* amorphous oxide of Ga and Zn in the atomic ratio 5:1, Ga atom (bonded to 4 O; to 5 O without the defect; 3.90 Å from the defect) at interstitial H (charge -1; as a hydroxyl; nearest metals Zn at 2.2 Å, Ga at 2.6 Å, Ga at 2.7 Å, Ga at 2.8 Å and Ga at 2.9 Å): HSE06 on r2SCAN geometries (remark: such values missed their lab check; a learned potential made the glass; metals trap two of the electrons; includes a lasting rearrangement of the glass) quadrupole coupling C_Q of ⁷¹Ga 14.9 MHz
* amorphous In-Ga-Zn-O (In:Ga:Zn = 1:4:1), Ga atom (bonded to 4 O; 2.64 Å from the defect) at interstitial H (charge -1; as H on metal; nearest metals Ga at 1.7 Å, Ga at 1.8 Å, Ga at 2.6 Å, Zn at 2.7 Å and In at 3.1 Å): HSE06 on r2SCAN geometries (remark: such values missed their lab check; a learned potential made the glass; usually not the lowest form at this charge) quadrupole coupling C_Q of ⁷¹Ga 12.1 MHz
* amorphous oxide of In and Ga in the atomic ratio 1:5, Ga atom (bonded to 5 O; 3.66 Å from the defect) at an O vacancy holding two H (charge 0; as two H on metals; the missing O was bonded to 3 Ga; nearest metals Ga at 1.9 Å, Ga at 1.9 Å, Ga at 2.1 Å, Ga at 3.1 Å and Ga at 3.6 Å): LAK on r2SCAN geometries (remark: such values missed their lab check; a learned potential made the glass) quadrupole coupling C_Q of ⁷¹Ga -23.6 MHz
* amorphous In-Ga-Zn-O (In:Ga:Zn = 3:2:1), Ga atom (bonded to 5 O at 1.86 to 2.16 Å), defect-free quenched configuration #8: r2SCAN with semicore states (remark: such values missed their lab check; a learned potential made the glass) quadrupole coupling C_Q of ⁷¹Ga -19.3 MHz
* amorphous In-Ga-Zn-O (In:Ga:Zn = 1:2:1), Ga atom (bonded to 4 O; 3.53 Å from the defect) at an O vacancy holding one H (charge -1; as H on metal; the missing O was bonded to 2 In and 1 Ga; nearest metals Zn at 1.6 Å, Ga at 1.7 Å, In at 2.3 Å, In at 2.5 Å and In at 3.7 Å): LAK on r2SCAN geometries (remark: such values missed their lab check; a learned potential made the glass; metals trap two of the electrons, and in HSE06 such forms are almost never as stable as charge +1) quadrupole coupling C_Q of ⁷¹Ga 11.8 MHz
* amorphous oxide of Ga and Zn in the atomic ratio 1:1, Ga atom (with a share of the trapped electrons; neighbours O at 1.87, 1.89 and 2.10 Å; nearest metal Ga at 2.55 Å; 1.47 Å from the defect) at an O vacancy (charge 0; the missing O was bonded to 2 Ga and 1 Zn; nearest metals Ga at 1.5 Å, Ga at 1.7 Å, Ga at 3.5 Å, Ga at 3.6 Å and Zn at 3.6 Å): HSE06 on r2SCAN geometries (remark: such values missed their lab check; a learned potential made the glass; includes a lasting rearrangement of the glass; the sign means little, as η is near 1) quadrupole coupling C_Q of ⁷¹Ga 34.4 MHz, field-gradient asymmetry η 0.89
* amorphous oxide of In and Ga in the atomic ratio 1:2, Ga atom (bonded to 5 O; 3.54 Å from the defect) at an O vacancy (charge 0; the missing O was bonded to 3 Ga; nearest metals Ga at 1.6 Å, Ga at 1.7 Å, Ga at 2.3 Å, Ga at 2.9 Å and Ga at 3.1 Å): HSE06 on r2SCAN geometries (remark: such values missed their lab check; a learned potential made the glass) quadrupole coupling C_Q of ⁷¹Ga 14.1 MHz
* amorphous Ga2O3, Ga atom (bonded to 5 O at 1.87 to 2.05 Å) (the lower in coupling of 2 such), defect-free, quenched sample 8: LAK on r2SCAN geometries (remark: such values missed their lab check; a learned potential made the glass) quadrupole coupling C_Q of ⁷¹Ga 9.2 MHz
* amorphous oxide of In and Ga in the atomic ratio 1:1, Ga atom (bonded to 4 O at 1.82 to 1.91 Å) (the highest in coupling of 3 such), defect-free quenched configuration #6: r2SCAN with semicore states (remark: such values missed their lab check; a learned potential made the glass) quadrupole coupling C_Q of ⁷¹Ga 18.0 MHz
* amorphous oxide of Ga and Zn in the atomic ratio 2:1, Ga atom (bonded to 5 O; to 4 O without the defect; 2.98 Å from the defect) at interstitial H (charge -1; as a hydroxyl; nearest metals Ga at 2.4 Å, Ga at 2.4 Å, Ga at 2.6 Å, Ga at 2.9 Å and Ga at 3.0 Å): LAK on r2SCAN geometries (remark: such values missed their lab check; a learned potential made the glass; metals trap two of the electrons; includes a lasting rearrangement of the glass) quadrupole coupling C_Q of ⁷¹Ga -20.1 MHz
* amorphous In-Ga-Zn oxide (In:Ga:Zn = 1:3:2), Ga atom (bonded to 4 O; 3.66 Å from the defect) at an O vacancy with one H 2.2 Å away (charge -1; as H on metal; the missing O was bonded to 3 Ga; the metals nearest to the vacant site are Ga at 1.6 Å, Ga at 1.6 Å, Ga at 2.5 Å, Ga at 3.2 Å and Ga at 3.3 Å): HSE06 on r2SCAN geometries (remark: such values missed their lab check; a learned potential made the glass; metals trap two of the electrons, and in HSE06 such forms are almost never as stable as charge +1) quadrupole coupling C_Q of ⁷¹Ga 28.9 MHz
* amorphous oxide of Ga and Zn in the atomic ratio 1:2, Ga atom (bonded to 5 O at 1.84 to 2.14 Å), defect-free quenched configuration #5: r2SCAN with semicore states (remark: such values missed their lab check; a learned potential made the glass) quadrupole coupling C_Q of ⁷¹Ga -24.9 MHz